At the PBE+D3(BJ) level, Ba2Cl3F in #26 shows a formation energy referenced to the Pnma phases of BaF2 and BaCl2 of 6.699 meV atom⁻¹. At the DFT (PBEsol) level, Ba4Cl3F5 in #6 (remark: doubtful: the cell and its end members may not have kept one structure) shows a formation energy referenced to the Pnma phases of BaF2 and BaCl2 of 48.92 meV atom⁻¹.